First-principles data

LaNi$_2$AsN in Cmcm, #63 by HSE06 => formation energy -0.8 eV per atom
Cu2HgIn2Se5 in Cm by PBEsol+D3 => formation energy -0.3 eV per atom
Ga$_2$AlIn$_2$As$_5$ in R3m, #160 by HSE06 => formation energy -0.4 eV per atom
CsNaHgS$_2$ in I-4m2, #119 by PBEsol => formation energy -0.8 eV per atom
LaGa$_2$Sb in P4/mmm, #123 by HSE06 => formation energy -0.6 eV per atom
TaNiSi in F-43m, #216 by r²SCAN+rVV10 => formation energy -0.4 eV per atom
SrPdAs in P6$_3$/mmc, #194 by PET-OMat-S (machine-learned potential) => formation energy -1.0 eV per atom
VW$_3$Se$_7$Te in P3m1, #156 by mBEEF (remark: doubtful: it includes the strain energy of another functional's geometry) => formation energy -0.5 eV per atom